We ran ωB97M-V//ωB97X-D3(BJ) on gaseous InEtCl2 (name: dichloro(ethyl)indium) and found that its change in the cation's energy on relaxing from the neutral's geometry is -0.89 eV and its change in the anion's energy on relaxing from the neutral's geometry is -1.45 eV.

We ran ωB97M-V//ωB97X-D3(BJ) on gaseous styrene and found that its change in the cation's energy on relaxing from the neutral's geometry is -0.17 eV.

When gaseous Rh(MeCp)(C2H4)2 (name: bis(ethylene)(methylcyclopentadienyl)rhodium) is calculated with ωB97M-V//ωB97X-D3(BJ), the change in the cation's energy on relaxing from the neutral's geometry is -0.61 eV.

When gaseous Co(EtCp)2 (name: bis(ethylcyclopentadienyl)cobalt) is calculated with ωB97M-V//ωB97X-D3(BJ), the change in the cation's energy on relaxing from the neutral's geometry is -0.32 eV and the change in the anion's energy on relaxing from the neutral's geometry is -0.43 eV.

When gaseous WSCl3 (name: trichlorosulfidotungsten) is calculated with ωB97M-V//ωB97X-D3(BJ), the change in the cation's energy on relaxing from the neutral's geometry is -0.33 eV and the change in the anion's energy on relaxing from the neutral's geometry is -0.30 eV.

We ran ωB97M-V//ωB97X-D3(BJ) on gaseous C3H8 (name: propane) and found that its change in the cation's energy on relaxing from the neutral's geometry is -0.90 eV.

We ran ωB97M-V//ωB97X-D3(BJ) on gaseous TiCl(NMe2)2 (name: chlorobis(dimethylamido)titanium) and found that its change in the cation's energy on relaxing from the neutral's geometry is -0.24 eV.

We ran ωB97M-V//ωB97X-D3(BJ) on gaseous Mo(cod) (name: (1,5-cyclooctadiene)molybdenum) (remark: a ground state's spin is unsure) and found that its change in the cation's energy on relaxing from the neutral's geometry is -0.17 eV.